DFT results

Ta<sub>2</sub>AlC (P6<sub>3</sub>/mmc), interstitial Rh diffusion
functional: PBEsol on r2SCAN geometries
remark: not checked against measurements
migration barrier (within the (001) plane): 0.59 eV
upper bound on the migration barrier (in all three dimensions): 9.48 eV
solution energy at the highest saddle (against bulk Rh): 0.92 eV

diffusion of the pair of substitutional Cu and a vacancy on Ni sites along the Σ3 (111)[1-10] symmetric tilt grain boundary in CsCl-type NiAl
functional: RPBE
remark: not checked against measurements; a lower path may exist
migration barrier (along [1-10]): 2.20 eV
migration barrier (along [11-2]): 2.20 eV
migration barrier in the easiest direction minus the bulk's: -0.21 eV
migration barrier in the easiest direction minus the bulk's, plus the segregation energy: -0.59 eV

NbB<sub>2</sub> (P6/mmm), Au diffusion via vacancies, Nb-site substitutional–vacancy pair, vacancy also on the Nb site
functional: optB86b-vdW on r2SCAN geometries
remark: not checked against measurements; activation energies built on it missed their lab check
migration barrier (within the (001) plane): 5.61 eV
upper bound on the migration barrier (in all three dimensions): 7.93 eV
top of the highest hop in which the guest moves (above the lowest guest-vacancy pair): 5.61 eV

cubic Sc2O3 (Ia-3), Mn migration by the interstitial mechanism, path: the lowest for long-range travel, charge +3
functional: DFT-r2SCAN
remark: not checked against measurements
migration barrier: 0.94 eV